First-principles data

| compound | space group | system | method | result |
|---|---|---|---|---|
| Ta4Pt | Fmmm | - | HISS | mean density of states in a window of roughly ±0.2 eV centred on EF 0.676 states/eV per atom |
| LaPt4Al3 | R-3m | - | PBEsol | mean density of states in a window of roughly ±0.2 eV centred on EF 0.288 states/eV per atom; G_Hill 60.44 GPa; VRH Young's modulus 158.9 GPa; elastic stiffness constant C11 250.1 GPa; elastic stiffness constant C12 126.1 GPa; elastic stiffness constant C13 94.04 GPa |
| CdSnTe2 | R-3m | on the lattice of MgSnTe2 | PBEsol | mean density of states in a window of roughly ±0.2 eV centred on EF 0.283 states/eV per atom; ⟨vF⟩ 6.568 10⁵ m/s; direction-averaged Drude plasma frequency 3.497 eV; ħω_p,ab 3.450 eV; unscreened plasma frequency along c 3.590 eV; mean ρ0 × λ over crystal directions 27.54 10⁻¹⁶ Ω m² |
| Ni3AuSn2 | P6/mmm | - | PBEsol | mean density of states in a window of roughly ±0.2 eV centred on EF 0.594 states/eV per atom; G_Hill 53.08 GPa; VRH Young's modulus 141.0 GPa; elastic stiffness constant C11 206.9 GPa; elastic stiffness constant C12 121.8 GPa; elastic stiffness constant C13 81.88 GPa |